Simulation summary

PBEsol on HSE06 geometries predicts that potassium on the gallium site in GaN (charge 0, spin 1, about Cs symmetry, nucleus: N with 4 Ga at 1.92 to 1.96 Å, 2.84 Å from the atom with the most spin, mean of 2 alike) has a ¹⁴N isotropic hyperfine coupling constant of 1.37 MHz, a nitrogen-14 anisotropic hyperfine parameter (A∥ − a)/2 of 1.39 MHz, a CQ(¹⁴N) of -0.17 MHz and a Voronoi spin population of the atom of 0.051 electrons.
r2SCAN on HSE06 geometries predicts that the vacancy–hydrogen complex (V_B–H_i) in BN (F-43m) (charge -1, spin 1/2, about Cs symmetry, nucleus: N with 3 B at 1.48 to 1.50 Å, 2.77 Å from the atom with the most spin, mean of 2 alike) (remark: in a test radical the isotropic part was over 25% off the all-electron value) has a ¹⁴N isotropic hyperfine coupling constant of 10.9 MHz and a nitrogen-14 anisotropic hyperfine parameter (A∥ − a)/2 of 5.24 MHz.
DD-PBE0 on HSE06 geometries gives the silicon–nitrogen complex (Si_Al–N_i) in AlN (charge +1, spin 1/2, about Cs symmetry, nucleus: N with 1 N at 1.35 Å, 1 Si at 1.70 Å and 3 Al at 2.17 to 2.24 Å, part of the defect and with the most spin) a ¹⁴N isotropic hyperfine coupling constant of 15.5 MHz, a nitrogen-14 anisotropic hyperfine parameter (A∥ − a)/2 of 25.5 MHz, a CQ(¹⁴N) of -4.46 MHz and a Voronoi spin population of the atom of 0.485 electrons.
DD-PBE0 on HSE06 geometries gives rhenium on the silicon site in beta-Si3N4 (P63/m) (charge +2, spin 1/2, about Cs symmetry, nucleus: N with 2 Si at 1.78 to 1.80 Å and 1 Re at 1.84 Å, 1.84 Å from the atom with the most spin, mean of 2 alike) a ¹⁴N isotropic hyperfine coupling constant of -4.10 MHz, a nitrogen-14 anisotropic hyperfine parameter (A∥ − a)/2 of 1.97 MHz, a CQ(¹⁴N) of 0.70 MHz and a Voronoi spin population of the atom of 0.018 electrons.
DD-PBE0 on HSE06 geometries predicts that the nitrogen–nitrogen complex (N_O–N_O) in α-quartz GeO2 (P3121) (charge -1, spin 1/2, about C1 symmetry, nucleus: N with 2 Ge at 1.75 Å, part of the defect, 2.83 Å from the atom with the most spin) (remark: this charge is never the stable one) has a ¹⁴N isotropic hyperfine coupling constant of 40.2 MHz, a nitrogen-14 anisotropic hyperfine parameter (A∥ − a)/2 of 3.74 MHz, a CQ(¹⁴N) of -3.56 MHz and a Voronoi spin population of the atom of 0.082 electrons.
DD-PBE0 on HSE06 geometries predicts that the aluminum–nitrogen complex (Al_Si–N_O) in HfSiO4 (I41/amd) (charge +3, spin 1/2, about C1 symmetry, nucleus: N with 1 O at 1.16 Å, part of the defect and with the most spin) has a ¹⁴N isotropic hyperfine coupling constant of 21.1 MHz, a nitrogen-14 anisotropic hyperfine parameter (A∥ − a)/2 of 42.5 MHz, a CQ(¹⁴N) of 7.49 MHz and a Voronoi spin population of the atom of 0.710 electrons.
DD-PBE0 on HSE06 geometries gives the boron–nitrogen complex (B_Si–N_O) in Si2N2O (Cmc21) (charge 0, spin 1, about C1 symmetry, nucleus: N with 1 B at 1.55 Å and 2 Si at 1.72 to 1.73 Å, 2.53 Å from the atom with the most spin) a ¹⁴N isotropic hyperfine coupling constant of 2.53 MHz, a nitrogen-14 anisotropic hyperfine parameter (A∥ − a)/2 of 1.63 MHz, a CQ(¹⁴N) of -2.23 MHz and a Voronoi spin population of the atom of 0.052 electrons.